formula, symmetry, case, functional, remark, ionization potential (IP) [eV], observed
SnGe2SeTe2, P3m1, "(11-20) surface, 4.1 Å film", LDA, -, 4.78, -
Sb2SeTe2, "R3m, No. 160", "sheet, 3 layers", HSE06, doubtful, 5.49, -
SiGe, Imm2, "(010) surface, 6.5 Å film, hydrogen-capped", RPBE, -, 4.57, -
WZ aluminium arsenide, -, "(10-10)-oriented surface, 6.9 Å film", LDA, -, 5.49, AlAs (F-43m): ionisation energy 6 eV
AgScS2, R3m, "(11-20) surface, 7.5 Å film", PBE, -, 5.79, -
zinc monosulfide, -, "(110) film, about 10 Å thick, with Te for the outermost S", HSEsol, -, 5.14, -
wurtzite zinc telluride, "P63mc, No. 186", "(11-20)-oriented surface, 8.7 Å film", HSE06@PBE, -, 5.87, "ZnTe (cubic): ionisation energy 5.76 eV (298 K, photoelectric threshold)"
SnPtS2Se2, "C2/m, No. 12", "sheet, 2 layers", PBE, -, 5.70, -
wolframite-type scandium orthotantalate, -, "(010)-oriented surface, 17.0 Å film", B3LYP, -, 8.19, -
yttrium sesquioxide, "R-3c, No. 167", "(0001)-oriented surface, 7.5 Å film", PBE, -, 3.99, -
germanium(II) selenide, -, sheet, LDA+SOC, -, 4.77, -
In2TeS, "Pmn21, No. 31", "(110)-oriented surface, 7.8 Å film", HSE06@PBE, -, 5.75, -
SnSiGe2, "I-42d, No. 122", "(110)-oriented surface, 8.4 Å film, hydrogen-capped", RPBE, -, 4.44, -
CdHgZnTe3, "Imm2, No. 44", "(010)-oriented surface, 11.4 Å film", PBE+D3(BJ), -, 5.06, -
BiSbS3, "Cm, No. 8", "sheet, 3 layers", r2SCAN+rVV10, doubtful, 6.43, -
α-quartz silicon(IV) oxide, "P3221, No. 154", "(0001)-oriented surface, 9.1 Å film", PBEsol, -, 8.38, SiO2 (amorphous): ionisation energy 9.4 eV
6H-cadmium diiodide, "P-3m1, No. 164", "sheet, 1 layer", r2SCAN+rVV10, -, 6.61, -
wakefieldite (yttrium vanadate), -, "(110)-oriented surface, 7.5 Å film", PBEsol, -, 7.50, -
ScInN2, "P3m1, No. 156", "(11-20)-oriented surface, 3.6 Å film", r2SCAN+D3(BJ)-ATM, -, 4.61, -
sodium yttrium chloride, "R-3, No. 148", "(11-20)-oriented surface, 10.5 Å film", PBEsol, -, 7.00, -
δ-GaSe, P63mc, "sheet, 2 layers", r2SCAN+D3(BJ)-ATM, -, 5.72, GaSe (phase not stated): ionisation energy 5.4 eV
CdZn2Se3, "P3m1, No. 156", "(11-20)-oriented surface, 8.3 Å film", HSE06@PBE, -, 6.38, -
SnSb2Se2Te2, R3m, "sheet, 1 layer", r2SCAN+rVV10, doubtful, 5.19, -
rock-salt baria, -, "(110)-oriented surface, 9.9 Å film", PBE+D4, -, 2.62, BaO (Fm-3m): ionisation energy 5 eV (photoemission threshold)
vacancy-ordered double perovskite Rb2SnBr6, Fm-3m, "(111) surface, 12.3 Å film", rSCAN, -, 6.69, -
Ga4Se3S, -, sheet, PBE+D4, doubtful, 5.85, -
InS, P63/mmc, "sheet, 2 layers", LDA, -, 6.30, -
WSTe, -, sheet, PBEsol, doubtful, 5.69, -
Ga2SeS, "P63mc, No. 186", "sheet, 3 layers", HSE06@PBE, doubtful, 6.33, -
β-gallium sesquioxide, "C2/m, No. 12", "(100)-oriented surface, 11.9 Å film", HSE06@PBE, -, 8.39, -
N-phase sodium metaniobate, -, "(11-20)-oriented surface, 5.4 Å film", PBE, -, 5.59, -
Zn2PI, "P3m1, No. 156", "(11-20)-oriented surface, 8.1 Å film", PBEsol, -, 5.40, -